{"compound": "NaAgTe", "space_group": "P63/mmc", "method": "MVS", "orientationally averaged effective hole mass (harmonic average) [m0]": 0.277}
{"compound": "tetragonal AlTlSb₂", "space_group": "I-42d, No. 122", "method": "DFT-r2SCAN", "frequency of the lowest Γ-point optical mode (negative values denote imaginary frequencies) [1/cm]": 33.50}